Calculated properties

Crystal  Space group  Theory  Remark  E_form [eV atom⁻¹]  experiment
Ga2Al5P4Bi3  #160  PET-MAD-S 1.6 (machine-learned potential)  -  -0.27  -
HfTaMoRu  #99  MS0  -  -0.42  -
IrPdCuAl  F-43m  HSE06 hybrid DFT  doubtful: it includes the strain energy of another functional's geometry  -0.62  -
InGa2AlP4  #12  r2SCAN+SOC  doubtful: it includes the strain energy of another functional's geometry  -0.06  -
ZrRuNiIn  F-43m  HSE06 hybrid DFT  -  -0.46  -
SrZnSb  #12  r2SCAN meta-GGA  -  -0.78  -
Cu3Ti-type Cu3Sn  -  GGA-PBEsol  -  -0.02  formation enthalpy = -32.8 kJ/mol, or -0.085 eV/atom (orthorhombic Cu3Ti type)
HfSc3In4  I4/mmm  SevenNet-l3i5 (machine-learned potential)  -  -0.39  -
Ru3Zn  #123  SCAN  doubtful: it includes the strain energy of another functional's geometry  0.13  -
Ca4AlAs  #123  r2SCAN+D3(BJ)  -  -0.63  -
La2PtAu  #166  OFR2  -  -0.99  -
Ra2Mg4Se3S3  #5  HSE06 hybrid DFT  -  -1.70  -